Task: estimate the r2SCAN+rVV10 result for YNbPd2Se5 (#12).
Answer: V/N 21.5 Å3/atom